Simulation summary

GGA-PBEsol run on In2AsSb (P4/nmm), Pmmn before relaxation finished: formation energy = 0.00 eV per atom
AM05 run on Ag4Sn2BiSb (F222) (remark: doubtful: it includes the strain energy of another functional's geometry) finished: formation energy = 0.18 eV per atom
HSEsol run on Zr3ZnP (Cmcm), with the lattice vectors of Zr3SiP finished: density of states within about 0.2 eV of the Fermi level = 0.639 states/eV per atom
r²SCAN run on KLaSn2O6 (I-42m), +2% biaxial strain in the (001) plane finished: energy relative to the unstrained cell = 8.772 meV/atom, mean in-plane stress, positive in tension = 5.427 GPa
rVV10 run on C7H6Cl4N2O2 (Cc), at 8 GPa (remark: doubtful) finished: mean electron effective mass = 1.41 electron masses
GGA-PBEsol run on CeFe2Mg3 (P6/mmm) (remark: doubtful) finished: formation energy = 0.36 eV per atom
GGA-PBEsol run on Y2Zr2S7 (Fd-3m) finished: shear modulus (Hill average) = 27.03 GPa, Young's modulus (Hill average) = 73.17 GPa, elastic constant C11 = 136.2 GPa, elastic constant C12 = 56.59 GPa, elastic constant C44 = 20.77 GPa
DFT-LDA run on B5P3As2 (C2) (remark: doubtful: it includes the strain energy of another functional's geometry) finished: formation energy = -0.28 eV per atom
HSE run on Y2CrMoCSi2 (Cm) finished: volume = 16.5 Å³ per atom
evGW0@r2SCAN run on C10H10Fe (P21/c), at 4 GPa finished: calculated band gap = 4.98 eV
AM05 run on HfCr4Al3 (P4/mmm) finished: density of states within about 0.2 eV of the Fermi level = 0.651 states/eV per atom, spin polarisation near the Fermi level = -24.24 %, largest spin moment on one atom = 2.566 μB
DFT-LDA run on Ge2CuS3 (P-3m1) finished: density of states within about 0.2 eV of the Fermi level = 0.382 states/eV per atom